Calculated properties

Compound	Symmetry	Case	Method	Calculated largest eigenvalue gap in the neighborhood of the Fermi level [eV]	Calculated energy gap between occupied and unoccupied states [eV]
LuCd8S9	Cm	close pair	r²SCAN+D4	1.813	0.000
SiGeO4	Cmmm	neutral O vacancy (next to 1 Ge and 2 Si), 24-atom cell	HSEsol	4.506	4.506